First-principles data

gaseous ZrCl4(py)⁻, doublet, anion of: tetrachloro(pyridine)zirconium by ωB97X-D3(BJ) → Hirshfeld spin population on the pyridine ligand 0.83